Simulation summary

According to r2SCAN with HSE06 band edges, Ga on Si's site in BaGa2Si2O8 (space group C2/c) (site 8f at 0.14 0.07 0.9) has an emission FWHM at 300 K for electron capture in charge state 0 of 0.72 eV.
According to DFT-HSE06, the (100) surface of Mg2CdS3 (magnesium cadmium sulfide) (space group Fdd2) (terminated by Mg2CdS3 over Mg2CdS3, from the bulk band edges) has an E_vac − E_CBM of 3.47 eV.
According to DFT-r2SCAN, the (10-1) surface of Sc6AsS5 (space group C2/m) (terminated by Sc6AsS5 over Sc6AsS5) has a perpendicular relaxation of the outermost scandium atoms away from the slab's central plane of -0.19 Å, a perpendicular relaxation of the outermost sulfur atoms away from the slab's central plane of 0.10 Å and a perpendicular relaxation of the outermost arsenic atoms away from the slab's central plane of 0.29 Å.
At the r2SCAN with HSE06 band edges level, a vacant Cu site in BaCu2O2 (barium copper oxide) (space group I41/amd) (under the most favorable growth conditions for the defect) (remark: further charges may be stable) shows a midgap formation energy of 0.78 eV.